With r2SCAN meta-GGA, we obtain for a (001)-oriented surface of Ba-Ag-Pb compound Ba$_3$AgPb$_3$ (C2/m, #12) a surface energy of 0.44 J/m². With r²SCAN+U, we obtain for titanium tungsten oxide (TiWO$_4$) (Cmmm, #65) a formation energy of -2.62 eV/atom. With r²SCAN+rVV10, we obtain for Th2CBr (R-3m) (remark: with spin-orbit coupling) an E$_{compound}$ − E$_{competing}$ phases of 31 meV/atom. Calculations on yttrium indium aluminum oxide (YInAl$_2$O$_6$) (Pmn2$_1$, #31) with r2SCAN meta-GGA yield a theoretical bandgap of 3.88 eV. With r2SCAN meta-GGA, we obtain for the Ti-Cu-Ga compound Ti$_4$CuGa$_{11}$ (I4/mmm, #139) a ρ of 7.07 g/cc, an E$_{compound}$ − E$_{competing}$ phases of 23 meV/atom, a cohesive energy of the solid of 3.74 eV/atom and a total DOS at the Fermi energy of 0.33 per eV per atom. With r²SCAN+rVV10, we obtain for C1 I2 Sc2 (P-3m1, #164) a mean atomic volume of 23.1 Å^3/atom. Calculations on As1 Li6 Sb1 (I4$_1$/amd, #141) with r2SCAN meta-GGA yield a net magnetic moment μ of 0.00 Bohr magnetons per atom. With r2SCAN meta-GGA, we obtain for titanium gold nitride (Ti$_4$Au$_3$N$_2$) (P6$_3$/mmc, #194) a bulk elastic modulus of 179 GPa. Calculations on Hf3Hg4C2 (P-3m1) with r2SCAN meta-GGA yield a mean atomic volume of 18.3 Å^3/atom. Calculations on interstitial H in LiCdBO3 (P-6) with the study of a defect in DD-RSH-CAM (with r²SCAN's lattice and size correction) yield an interstitial H donor level below the CBM (DD-RSH-CAM) of 1.02 eV, a defect acceptor level above the VBM (DD-RSH-CAM) of 4.90 eV, a min(E$_T$ − E$_V$, E$_C$ − E$_T$) for the deepest defect level in DD-RSH-CAM of 1.02 eV and an E$_f$(H_i⁺) at the VBM (DD-RSH-CAM, relative to H$_2$ gas) of -2.93 eV. With r2SCAN meta-GGA, we obtain for Ag1 Be1 Na1 S4 Si1 (I-4, #82) a shear elastic modulus of 21 GPa and a Young's modulus E of 57 GPa. Calculations on copper zinc selenide (Cu$_2$Zn$_7$Se$_8$) (Imm2, #44) with r2SCAN meta-GGA yield a mean atomic volume of 21.9 Å^3/atom.